First-principles data

Formula; Space group; System; Functional; Remark; Result
TiAsS4; P2/m; sheet, 1 layer; rev-vdW-DF2; -; work function 6.30 eV
Na₂TlPO₄; I4̄2m; -; DFT (PBEsol); -; electron band mass 0.65 m0
Ta₇Se₁₂; C2/m; 2D sheet, 2 monolayers; rVV10; -; calculated band gap 0.00 eV
(110) YNb₂Ru₃ surface; P4/mmm; t_film = 8.9 Å; DFT (PBEsol); -; work function 4.04 eV
RuRh2Pd; R-3m; (11-20) surface, 9.4 Å film; MACE-MPA-0 (machine-learned potential); -; surface energy 2.35 J/m2
Na₂PdS₂; Cmc2₁; Cd replacing Na (7-fold site), site fraction 1/12; r2SCAN meta-GGA; doubtful; unit-cell parameter c 10.77 angstrom
(001) Ni₅GeAs₂ surface; Immm; t_film = 11.2 Å; DFT-LDA; doubtful: it includes the strain energy of another functional's geometry; surface energy 1.47 J/m2
Pt₅SSe₈Te; P3m1; neutral missing Se atom (site 8 of 8), pure-element reservoirs, 45-atom supercell; MS-PBEl; doubtful: it includes the strain energy of another functional's geometry; formation energy E_f 1.15 eV
La₃MnGaS₇; P6₃; As replacing S (site 1 of 3), site fraction 1/14; r2SCAN meta-GGA; not the ground state; "lattice parameter along the a axis 10.26 angstrom; unit-cell parameter c 6.202 angstrom; mean shortest interatomic distance from the doping site 2.306 angstrom; per-atom volume change ΔV/V_0 1.582 %"
Mn₂Fe₅Co; P6̄m2; -; DFT (PBEsol); -; Debye temperature derived from elastic moduli 687.2 K
(100) CrFeCo₂ surface; I4̄m2; t_film = 3.5 Å; PBEsol+DMFT; -; "largest paramagnetic-state d-shell local moment at long times 4.464 μ_B; maximum equal-time d-shell moment 4.533 μ_B"
quaternary Heusler MnRhCoSn; F-43m; (110) surface, 8.6 Å film; PET-OMat-S (machine-learned potential); -; surface energy 1.51 J/m2
6R-TaSe2; R3m; W substituting for Ta (site 1 of 2), 1 in 8; r2SCAN+rVV10; doubtful: it includes the strain energy of another functional's geometry; substitutional energy 1.84 eV
FePt5; P4/mmm; (110) surface, 7.7 Å film; HSE06 hybrid DFT; -; "spin polarization around the Fermi energy -6.06 %; largest local magnetic moment (spin contribution) 3.741 μ_B"
BaSr₂In₃; -; slab model of the (101) surface, ~8 Å slab cut parallel to the {310} planes of the cubic parent structure; HSE06 hybrid DFT; -; electronic density of states near the Fermi level (within about 0.2 eV) 0.497 states/eV per atom
Ba₃NbFe₂O₉; P3̄m1; neutral missing Ba atom (site 1 of 2), cell size N_atoms = 30; HSE06 hybrid DFT; doubtful: the average over energy may be far from the value at the Fermi level itself, and can even change the other way; "electronic density of states near the Fermi level (within about 0.4 eV) 0.137 states/eV per atom; spin polarization around the Fermi energy 31.23 %"